Simulation summary

When LaRh<sub>2</sub>As<sub>2</sub> in P4/nmm, no. 129 is calculated with DFT (r2SCAN), the electronic DOS in a window of about ±0.2 eV centered on the Fermi energy is 0.638 states/eV per atom.
When Ti<sub>2</sub>CN in R-3m, no. 166 (at 5 GPa) is calculated with r2SCAN+rVV10, the electronic DOS in a window of about ±0.2 eV centered on the Fermi energy is 0.311 states/eV per atom and the average Fermi velocity is 6.384 10⁵ m/s.
When VTiSi<sub>2</sub> in Cmmm, no. 65 (uniaxial strain ε = -1.5% along [001]) is calculated with DFT (LDA), the electronic DOS in a window of about ±0.2 eV centered on the Fermi energy is 0.620 states/eV per atom, the average Fermi velocity is 3.337 10⁵ m/s, the strain energy E<sub>s</sub> is 1.567 meV/atom and the σ (uniaxial, tension positive) is -2.648 GPa.
We ran DFT (r2SCAN) on TiMoCSi in R3m, no. 160 (+1.2% shear deformation between [11-20] and [1-100]) and found that its electronic DOS in a window of about ±0.2 eV centered on the Fermi energy is 0.733 states/eV per atom, its average Fermi velocity is 3.543 10⁵ m/s, its strain energy E<sub>s</sub> is 0.367 meV/atom and its shear stress is 0.767 GPa.
We ran optB88-vdW on RuCoNiSi<sub>6</sub> in P3m1, no. 156 (+2.25% shear deformation between [11-20] and [0001]) and found that its electronic DOS in a window of about ±0.2 eV centered on the Fermi energy is 0.362 states/eV per atom.
When Ti3Ta2Pt4Cu in P4mm is calculated with DFT-PBEsol, the electronic DOS in a window of about ±0.2 eV centered on the Fermi energy is 0.944 states/eV per atom.
We ran DFT (LDA) on NbZrO4 in P4/mmm (+3.6% uniaxial strain along [110], other dimensions held) and found that its electronic DOS in a window of about ±0.2 eV centered on the Fermi energy is 0.715 states/eV per atom.
We ran LAK on HgRuP2 in R3m (at 6 GPa) and found that its electronic DOS in a window of about ±0.2 eV centered on the Fermi energy is 0.717 states/eV per atom and its average Fermi velocity is 4.046 10⁵ m/s.
We ran DFT (r2SCAN) on Li<sub>2</sub>RhAl in F-43m, no. 216 and found that its electronic DOS in a window of about ±0.2 eV centered on the Fermi energy is 0.314 states/eV per atom and its average Fermi velocity is 8.282 10⁵ m/s.
When AuGaS<sub>2</sub> in P3m1, no. 156 is calculated with DFT-PBE, the electronic DOS in a window of about ±0.2 eV centered on the Fermi energy is 0.201 states/eV per atom and the average Fermi velocity is 2.362 10⁵ m/s.
We ran DFT-PBE on tungsten mononitride in C2/m, no. 12 and found that its electronic DOS in a window of about ±0.2 eV centered on the Fermi energy is 0.198 states/eV per atom and its average Fermi velocity is 6.180 10⁵ m/s.
When AgTe3 in Im-3m (-1.5% uniaxial strain along [111]) is calculated with DFT (LDA) (remark: doubtful), the electronic DOS in a window of about ±0.2 eV centered on the Fermi energy is 0.384 states/eV per atom and the average Fermi velocity is 8.468 10⁵ m/s.
When PdSn4 in Ccce (on the lattice of AuSn4) is calculated with PW91, the electronic DOS in a window of about ±0.2 eV centered on the Fermi energy is 0.408 states/eV per atom.
We ran DFT (r2SCAN) on ThCr2Si2-type SrPd<sub>2</sub>Sb<sub>2</sub> and found that its electronic DOS in a window of about ±0.2 eV centered on the Fermi energy is 0.365 states/eV per atom.
We ran DFT-PBE on AgAsSe<sub>2</sub> in R-3m, no. 166 (at 1.5 GPa) and found that its electronic DOS in a window of about ±0.2 eV centered on the Fermi energy is 0.112 states/eV per atom.
When VTiCN in R3m is calculated with DFT-PBEsol, the electronic DOS in a window of about ±0.2 eV centered on the Fermi energy is 0.409 states/eV per atom and the average Fermi velocity is 4.402 10⁵ m/s.
We ran DFT-PBE on TaRuRhCo in Pmmm (at 7.5 GPa) and found that its electronic DOS in a window of about ±0.2 eV centered on the Fermi energy is 0.911 states/eV per atom and its average Fermi velocity is 3.833 10⁵ m/s.
We ran DFT (LDA) on BaPd<sub>2</sub>P<sub>2</sub> in P4/mmm, no. 123 and found that its electronic DOS in a window of about ±0.2 eV centered on the Fermi energy is 0.334 states/eV per atom.
We ran DFT-PBE on LuCoMnO4 in R3m (-4.5% biaxial strain in the (0001) plane, other dimensions held) and found that its electronic DOS in a window of about ±0.2 eV centered on the Fermi energy is 0.216 states/eV per atom, its largest local magnetic moment (spin contribution) is 3.378 Bohr magnetons and its average in-plane stress (tensile positive) is -19.02 GPa.
We ran TPSS on CoNiAl<sub>2</sub> in P4/mmm, no. 123 (at 6 GPa) and found that its electronic DOS in a window of about ±0.2 eV centered on the Fermi energy is 0.518 states/eV per atom and its average Fermi velocity is 3.978 10⁵ m/s.
We ran DFT (r2SCAN) on AlMoN2 in P-3m1 (at 6 GPa) and found that its electronic DOS in a window of about ±0.2 eV centered on the Fermi energy is 0.263 states/eV per atom and its average Fermi velocity is 6.868 10⁵ m/s.
When WTiS<sub>3</sub>Se in P3m1, no. 156 is calculated with GFN1-xTB (tight binding) (remark: doubtful: it relaxed to a cell whose proportions differ from the given one's by over 8%), the electronic DOS in a window of about ±0.2 eV centered on the Fermi energy is 0.531 states/eV per atom.
We ran DFT (LDA) on SnGe3Te4 in Pm (+1% biaxial strain in the (001) plane) and found that its electronic DOS in a window of about ±0.2 eV centered on the Fermi energy is 0.028 states/eV per atom, its strain energy E<sub>s</sub> is 1.286 meV/atom and its average in-plane stress (tensile positive) is 0.792 GPa.
When TaTiN2 in Imm2 (+3% biaxial strain in the (010) plane) is calculated with DFT-PBE, the electronic DOS in a window of about ±0.2 eV centered on the Fermi energy is 0.729 states/eV per atom, the average Fermi velocity is 2.309 10⁵ m/s, the strain energy E<sub>s</sub> is 36.53 meV/atom and the average in-plane stress (tensile positive) is 18.35 GPa.